Compound; Symmetry; Functional; Remark; Mixing enthalpy with respect to P-62m YPdAl and P-62m YNiAl [meV atom⁻¹]
Y3Ni2PdAl3; #174; revPBE; doubtful: it includes the strain energy of another functional's geometry; -7.919